Calculated properties

| crystal | case | theory | remark | result |
|---|---|---|---|---|
| surface step MoO$_{2}$F$_{2}$* + B* → MoO$_{2}$F* + BF* on an Mo(110) slab carrying 23.2 preadsorbed B atoms per nm² | slab area 1.12 × 10⁻¹⁴ cm² per cell | harmonic transition-state theory on r2SCAN+rVV10//rev-vdW-DF2 | the same calculation in rev-vdW-DF2 missed its lab check on clean surfaces' barriers; may be too fast, as any rise to the separated fragments isn't counted | log10 of the forward rate coefficient in s⁻¹ per surface site at 200 °C, for unit coverages of the reactants 5.3; log10 of the forward rate coefficient in s⁻¹ per surface site at 300 °C, for unit coverages of the reactants 6.5; log10 of the forward rate coefficient in s⁻¹ per surface site at 400 °C, for unit coverages of the reactants 7.4 |
| the reaction CH2C(O)CHC(CH)O* → CH2C(O)CHC(C)O* + H* on Ru(10-11) | - | harmonic transition-state theory on optB88-vdW//rev-vdW-DF2 | the same calculation in rev-vdW-DF2 missed its lab check on barriers | log₁₀ of the forward rate constant k$_{f}$ (s⁻¹) at 200 °C 9.1; log₁₀ of the forward rate constant k$_{f}$ (s⁻¹) at 300 °C 9.9; log₁₀ of the forward rate constant k$_{f}$ (s⁻¹) at 400 °C 10.5; log10 of the reverse rate constant in s⁻¹ at 300 °C, per site at unit coverages 6.3 |